| formula | space group | system | functional | remark | result |
|---|---|---|---|---|---|
| Hf3 Si8 Ta1 Ti4 | Pm, #6 | - | PBEsol | doubtful: the average over energy may be far from the value at the Fermi level itself, and can even change the other way | near-Fermi-level density of states (DOS, window half-width ≈ 0.4 eV) 0.368 states/eV per atom |
| ZrTe2 | - | sheet, +1% uniaxial strain along a shortest lattice vector | r2SCAN | - | near-Fermi-level density of states (DOS, window half-width ≈ 0.2 eV) 0.276 states/eV per atom |